First-principles data

When a Ga atom (neighbours O at 1.86, 1.86 and 1.89 Å; H at 1.57 Å; nearest metal In at 2.97 Å; 1.57 Å from the defect) at an O vacancy holding one H (charge +1; as H on metal; the missing O was bonded to 2 In and 1 Ga; nearest metals Ga at 1.7 Å, In at 2.1 Å, Zn at 3.3 Å, In at 3.4 Å and In at 3.6 Å) in amorphous InGaZnO4 of low density (4.75 g/cm³) is calculated with HSE06 ΔSCF on r2SCAN geometries (remark: not checked against measurements; a learned potential made the glass; includes a lasting rearrangement of the glass; without the cell's charged background, about 0.2 eV higher per unit of positive charge), the gallium 2p core-level binding energy minus its mean value in the film without defects is -0.12 eV.